Simulation summary

Mn₂LaBaS₅ (P4/mmm, no. 123), -0.75% (001) biaxial strain by DFT-PBEsol => calculated VBM–CBM gap 0.00 eV